Computed values

## vanadium-doped 2H-MoTe2 (P63/mmc) at a doping level of 4.1×10²⁰ atoms/cm³ (3.12% Mo-site substitution), bulk layered structure, periodically repeated neutral impurities, r2SCAN+rVV10 lattice of the pure host, spin-orbit coupling not included
r2SCAN on r2SCAN+rVV10 geometries results
remark: not checked against measurements
number of valence-band holes per acceptor: 1